a Si vacancy near the interface of SiO2 on 4H-SiC(11-20), 6.8 Å into the 4H-SiC from interface 1, at a site bonded to 4 C; r2SCAN (remark: one site in one model; the defect moves or rebonds away from this site; the same calculation in HSE06 missed its lab check); transition level above valence band of 4H-SiC (+2/+1): 0.82 eV; transition level above valence band of 4H-SiC (+1/0): 1.73 eV; transition level above valence band of 4H-SiC (0/-1): 1.21 eV